amorphous Si₄₂C₁₀O₆₄ cell representing H-free SiOC with 9 at.% C, reaction Si-C + CH3OH → Si-OCH3 + H-C of one molecule with one Si-C bond, at a representative 1.93 Å Si–C bond, with the attacked Si coordinated by 2 O and 2 C, and the leaving C by 4 Si at 109°, 113° and 117° to that bond
functional: rev-vdW-DF2 on r2SCAN+rVV10 geometries
remark: barely checked against measurements; the glass is a bond-switching model; probably about 0.2 eV too low, to judge by coupled cluster on molecules
transition-state energy relative to the gas-phase molecule and pristine glass: 3.27 eV

amorphous ZnSnO3, reaction Sn-O + HF → Sn-F + H-O of one molecule with one Sn-O bond, lowest found in a search over such bonds
functional: PBE0-D3(BJ) on r2SCAN+rVV10 geometries
remark: barely checked against measurements; a learned potential made the glass; probably about 0.2 eV too low, to judge by coupled cluster on molecules; the search is unsure in glasses with a metal; the molecule may have easier ways to react; the attacked bond doesn't fully break; the energy may include a settling of the glass
transition-state energy relative to the gas-phase molecule and pristine glass: 0.16 eV

a-GeS₂, reaction S-S + HCl → S-Cl + H-S of one molecule with one S-S bond, lowest of all such bonds tested
functional: PBE0-D3(BJ) on r2SCAN+rVV10 geometries
remark: barely checked against measurements; a learned potential made the glass; probably about 0.2 eV too low, to judge by coupled cluster on molecules; the molecule may have easier ways to react; a higher saddle may lie on the way
transition-state energy relative to the gas-phase molecule and pristine glass: 1.23 eV

Ge(100)-(2×1) surface with every surface dimer terminated by one H per atom, etch step I(g) → I (on its neighbour Ge), with the surface's Ge-Ge (the named bond) parted, and Ge-H formed (the first reaction of I• near the Ge-Ge dimer bond of (*Ge)2(*GeH)GeI), 1.28 nm² surface cell
functional: RPBE//r2SCAN+rVV10
remark: r2SCAN+rVV10 missed its lab check on barriers; a barrierless path may exist; another bond may react more easily; semilocal DFT tends to lower or remove radicals' barriers; without the halogen atom's spin-orbit coupling
ETS relative to the separated reactants: -0.19 eV

a-GeSe, reaction Ge-Ge + CH3OH → Ge-OCH3 + H-Ge of one molecule with one Ge-Ge bond, one typical bond, r = 2.72 Å, attacked Ge with CN_Se = 2 and CN_Ge = 1, leaving Ge with CN_Se = 2 and CN_Ge = 2, leaving-atom angles to the bond 114°/115°/127°
functional: r2SCAN on r2SCAN+rVV10 geometries
remark: barely checked against measurements; a learned potential made the glass; probably about 0.2 eV too low, to judge by coupled cluster on molecules; includes a lasting rearrangement of the glass
transition-state energy relative to the gas-phase molecule and pristine glass: 2.27 eV

amorphous HfSiO4, reaction Si-O + CH3OH → Si-OCH3 + H-O of one molecule with one Si-O bond, at one 1.62 Å bond picked as typical, with the attacked Si bonded to 4 O, and the leaving O to 2 Si at an angle of 133° to the bond
functional: r2SCAN on r2SCAN+rVV10 geometries
remark: barely checked against measurements; a learned potential made the glass; probably about 0.2 eV too low, to judge by coupled cluster on molecules; the search is unsure in glasses with a metal
transition-state energy relative to the gas-phase molecule and pristine glass: 2.24 eV
transition-state energy above the molecule's lowest state beside the bond: 0.84 eV

NH₂/H-terminated Si(100)-(2×1) (one of each per dimer, all NH₂ on one side of the row), etch step (*Si)2(*SiH)Si(NH2) + HCl(g) → (*Si)2(*SiH)SiCl + NH3(g) (HCl replacing NH2), 1.18 nm² surface cell
functional: rev-vdW-DF2//r2SCAN+rVV10
remark: r2SCAN+rVV10 missed its lab check on barriers; a higher saddle may lie on the way; the saddle covers only a later part of the step
ETS (relative to separated reactants): -0.50 eV

a-As₂Se₃, reaction Se-Se + H2 → Se-H + H-Se of one molecule with one Se-Se bond, lowest of all such bonds tested
functional: PBE0-D3(BJ) on r2SCAN+rVV10 geometries
remark: barely checked against measurements; a learned potential made the glass; probably about 0.2 eV too low, to judge by coupled cluster on molecules
transition-state energy relative to the gas-phase molecule and pristine glass: 1.31 eV